α-cristobalite SiO2(101) with 4.9 NH2 per nm², etch step (*O)3SiF + HF(g) → (*O)2SiF2 + *OH (HF breaking the Si-O back bond, with a neighbouring group of the surface as the proton's relay), 1.63 nm² cell by HSE06-D3(BJ)//r²SCAN+rVV10 with a CCSD(T) cluster correction (remark: not checked against measurements; the surface is metastable, as it has a lower form) => adsorption energy before reaction (negative if bound) -0.61 eV, reaction energy (from the separated reactants to the product) -0.24 eV